Simulation summary

| Compound | Space group | System | Functional | Result |
|---|---|---|---|---|
| TmCuAs2 | P4/nmm | (102) surface, ending in CuAs over Tm | r2SCAN | shift of the outer As atoms toward the vacuum, relative to the slab midplane 0.04 Å; shift of the outer Cu atoms toward the vacuum, relative to the slab midplane -0.35 Å |
| FeCo3Ga2 | P-3m1, No. 164 | (0001) surface, terminated by half a layer of Ga over Co and Ga | r2SCAN | shift of the outer Ga atoms toward the vacuum, relative to the slab midplane -0.09 Å |
| Zr2PSe2 | R-3m, No. 166 | (0001) surface, terminated by Se over Zr | r2SCAN+rVV10 | shift of the outer Se atoms toward the vacuum, relative to the slab midplane 0.01 Å |
| In3Se2S2 | C2/m, No. 12 | (100) surface, terminated by S over In | r2SCAN+rVV10 | shift of the outer S atoms toward the vacuum, relative to the slab midplane 0.00 Å |
| ScRuP | P-62m, No. 189 | (10-10) surface, terminated by Sc over P | r2SCAN | shift of the outer Sc atoms toward the vacuum, relative to the slab midplane -0.08 Å |
| LiCaSi2 | Pnma | (102) surface, ending in Ca over Ca and Li | r2SCAN | shift of the outer Ca atoms toward the vacuum, relative to the slab midplane -0.31 Å |
| Pd7Ga3 | C2/m, No. 12 | (010) surface, terminated by Pd7Ga3 over Pd7Ga3 | r2SCAN | shift of the outer Pd atoms toward the vacuum, relative to the slab midplane -0.04 Å |
| Sr2MnGaO5 | Ima2 | (110) surface, ending in half a plane of Mn over SrO | r2SCAN+U | shift of the outer Mn atoms toward the vacuum, relative to the slab midplane -0.26 Å |